Calculated properties

homogeneous gas reaction in which SiH₃OCH₃ and AlH₃ swap ligands to yield SiH₄ and AlH₂(CH₃O)
functional: ωB97M-V//ωB97X-D3(BJ)
remark: not checked against measurements
activation enthalpy at 298 K (from separated reactants, singlet path): -45.1 kJ/mol

cristobalite-like GeSe2 (I-42d), Ba on Ge's site
functional: r2SCAN+rVV10
remark: a lower state may be missing
unpaired electrons (charge -1): 1

alpha-Al₂O₃, Re substituting for Al (Re_Al), most stable geometry for each charge state
functional: HSE06
remark: the supercell may bias an open shell's anisotropy; not checked against measurements
transition level above the valence band top at a hydrostatic volume change of -1.5% (0/-1): 6.089 eV
transition level above the valence band top at a hydrostatic volume change of +1.5% (0/-1): 6.011 eV
transition level above the valence band top at -2% biaxial strain in the (001) plane (0/-1): 6.014 eV
transition level above the valence band top at +2% biaxial strain in the (001) plane (0/-1): 5.750 eV
transition level above the valence band top at -1% strain under uniaxial stress along [100] in the most favourable orientation (0/-1): 6.052 eV
transition level above the valence band top at +1% strain under uniaxial stress along [100] in the most favourable orientation (0/-1): 6.008 eV

AlN(0001), with three F for every four top Al atoms, surface Al atom (bonded to 3 N and F; 1.8 Å below the adsorbate-free surface's top heavy atom; one of 2 alike) beside intact adsorbed H2S, coverage 1.00 per nm²
functional: r2SCAN ΔSCF on r2SCAN+rVV10 geometries
remark: its lab check passed, but had no case like this; the slab has an unscreened polarization field; a bond of the surface opens
final-state (screening) part of the Al 2p3/2 shift (relative to the substrate's own line): 0.29 eV

Si₂Ti (Cmcm), freestanding 2.25 nm thick membrane with (010) surface orientation, made, slab of 16 atomic planes cleaved to leave Si 1.99 Å above the underlying Ti plane on each face, conduction along [100] at 300 K
functional: r²SCAN
remark: not checked against measurements
ballistic conductance per width: 13.0 G₀/nm
ballistic conductance per cross-sectional area: 0.446 ×10¹⁵ S/m²
ratio to the bulk's ballistic conductance per area: 1.23
ratio to the bulk's conductivity (at the same constant relaxation time): 1.19

zircon-type HfO₄Si, complex of La substituting for Hf and a Si-on-Hf antisite defect (La_Hf–Si_Hf), charge -2, spin 1/2, about C1 symmetry, nucleus: O with 1 Si at 1.60 Å and 1 Hf at 2.10 Å, 2.6 Å from the atom with the most spin
functional: DD-PBE0 on HSE06 geometries
isotropic ¹⁷O hyperfine coupling a: -57.9 MHz
axial ¹⁷O hyperfine coupling b (A∥ = a + 2b): -4.60 MHz
quadrupole coupling eQVzz/h of ¹⁷O: -2.67 MHz
net spin on the atom (in its Voronoi cell): 0.045 electrons

zinc-blende BP (F-43m), interstitial Co, charge +1, 2 unpaired electrons
functional: HSE06 (partly with r2SCAN force constants) + T-matrix
remark: not checked against measurements; leaves out scattering by the defect's spin or reorientation; from a small supercell, whose images affect the defect strongly
lowest resonant phonon-scattering frequency (sharp or broad, from the scattering phase shifts): 5.8 THz

P-site vacancy with H added, near the interface of pseudomorphic In₀.₅Ga₀.₅As on InP(001), within InP, 2.3 Å from interface no. 1
functional: HISS
remark: one site in one model; not checked against measurements
passivation reaction energy (negative if exothermic) exchanging atoms with H2 molecules (Fermi level at mid-gap of In0.5Ga0.5As): 0.06 eV

gaseous HfOBr2, name: dibromooxohafnium
functional: binary-encounter-Bethe (BEB) theory on G0W0 levels//ωB97X-D3(BJ)
remark: not checked against measurements
electron-impact ionization rate coefficient (Maxwellian electrons, kT = 2 eV): 3.6e-16 m³/s
electron-impact ionization rate coefficient (Maxwellian electrons, kT = 3 eV): 3.3e-15 m³/s
electron-impact ionization rate coefficient (Maxwellian electrons, kT = 5 eV): 2.2e-14 m³/s
electron-impact ionization rate coefficient (Maxwellian electrons, kT = 10 eV): 1.1e-13 m³/s

monoclinic ZrO2 (P21/c), Ru on Zr's site, charge -3, spin 1/2, about C1 symmetry, nucleus: Zr with 7 O at 2.12 to 2.30 Å and 1 Ru at 2.68 Å, 2.68 Å from the atom with the most spin
functional: r2SCAN on HSE06 geometries
remark: hardly checked against measurements for such a metal; this charge is never the stable one; the isotropic part is numerically unsure by about 3 MHz; the isotropic part lacks core polarization; in a test radical the isotropic part was over 25% off the all-electron value
isotropic ⁹¹Zr hyperfine coupling a: 1.32 MHz

V_O with 2 N substituting for 2 adjacent O, near the amorphous Al₂O₃/amorphous InGaZnO₄ interface, distance from interface 1 into the amorphous Al₂O₃: 5.1 Å
functional: HISS
remark: one site in one model; a metastable level in HSE06; the defect moves or rebonds away from this site; includes a wider rearrangement of the stack; an unsure charge correction; the same calculation in HSE06 missed its lab check
transition level above valence band of amorphous InGaZnO4 (+5/+4): 3.20 eV

thermal ALD of Ni on Ni(111) with an Ni(iPr-dad)2 half-cycle followed by a HCOOH half-cycle, doses: 10 Pa for 2 s then 100 Pa for 10 s, with 5 s purges, iPr-dad: 1,4-diisopropyl-1,4-diazabutadiene
functional: a mean-field microkinetic model on r2SCAN+rVV10//rev-vdW-DF2 (worse than guessing on published processes)
remark: this model missed its lab check; the model has no sink for the precursor's carbon, so any that stays limits growth; no growth of Ni, with solid C favoured; that may be false, as this functional puts deposition too far uphill
net Ni growth per cycle (100 °C): 0.00 atoms/nm²
net Ni growth per cycle (200 °C): 0.00 atoms/nm²
net Ni growth per cycle (300 °C): 0.11 atoms/nm²

homogeneous gas reaction in which PtHCl(CO)₂ and SiH₄ swap ligands to yield PtH₂(CO)₂ and SiH₃Cl
functional: PW6B95-D3(BJ)//ωB97X-D3(BJ)
remark: not checked against measurements
transition-state enthalpy at 298 K (relative to the separated reactants, singlet path, step 1 of 2): 69.5 kJ/mol

m-ZrO₂ (001) slab in vacuum (P21/c, 6 cation layers), p(2×1), clean surfaces, 2 substitutional Nd at Zr sites with 1 O vacancy per 54 Å² cell, dopants in the middle of the film
functional: LDA on r2SCAN+rVV10 geometries
remark: not checked against measurements; the doped film is only metastable; includes a rearrangement of a face
solution energy (taking up hexagonal Nd2O3 and giving off monoclinic ZrO2): 0.224 eV per Nd
magnitude of the change on doping in the vacuum-level step: 0.51 eV

4H-CSi, Ni in an interstitial position (Niᵢ)
functional: DD-RSH-CAM
remark: a lower state may be missing; this method missed its lab check on levels
zero phonon line (hole capture at charge 0): 1.67 eV
relaxation energy (hole capture at charge 0): 0.43 eV
mean phonon energy (hole capture at charge 0): 90 meV
lower bound on the Huang Rhys factor (hole capture at charge 0): 4.8
classical barrier to nonradiative capture (hole capture at charge 0): 0.89 eV
emission peak if radiative (hole capture at charge 0): 1.24 eV

a-In–Ga–Zn–O with cation ratio In:Ga:Zn = 2:3:1, O atom (neighbours Ga at 1.82 Å (which has 4 O), Ga at 1.82 Å (4 O), Zn at 2.15 Å (5 O); 2.85 Å from the defect) at interstitial H (charge -1; as H on metal; nearest metals In at 1.8 Å, In at 2.1 Å, Ga at 2.7 Å, Ga at 2.8 Å and In at 3.2 Å)
functional: r²SCAN
remark: not checked against measurements; a learned potential made the glass; the structure isn't a minimum in HSE06; usually not the lowest form at this charge; includes a lasting rearrangement of the glass; without the cell's charged background, about 0.2 eV higher per unit of positive charge; with the core hole its sign may differ
initial-state O 1s binding-energy shift (relative to its element's mean in the defect-free film): -0.02 eV
initial-state O 1s binding-energy shift (relative to the same atom without the defect): -0.23 eV